First-principles data

Ga3SeS2 [C2/m], sheet, 1 layer by PBEsol+D3 (remark: doubtful: it includes the strain energy of another functional's geometry) → energy of formation -0.61 eV per atom
ZrNbN2 [Pmma], neutral C interstitial, 32-atom cell by revTPSS → density of states within about 0.4 eV of the Fermi level 0.356 states/eV per atom
Mg2SnS4 [Pnma], Au substituting for Mg (site 1 of 2), 1 in 8 by r²SCAN → net spin moment of the cell 1 μB, largest spin moment on one atom 0.312 μB
monoclinic Sn₂AsPCl₂ [Pm] by LDA → bulk modulus 30 GPa
cubic perovskite ZrBaO₃, N(O) center, 4.17% N by vdW-DF2 → computed widest gap near the Fermi level 2.458 eV, computed gap between filled and empty levels 0.000 eV [measured: undoped ZrBaO3 (cubic perovskite, Pm-3m): band gap 5.3 eV]
orthorhombic ordered NiGe₀.₅Si₀.₅ [Pmm2] by PET-OMat-S (machine-learned potential) → volume 12.4 Å³ per atom
monoclinic Ta₂LuYO₈ [P2] by r²SCAN → computed widest gap near the Fermi level 4.543 eV, computed gap between filled and empty levels 4.543 eV
NbMoGe4 [Pmc21], Sn substituting for Ge (site 1 of 4), 12.5% Sn by LDA → density of states within about 0.4 eV of the Fermi level 0.400 states/eV per atom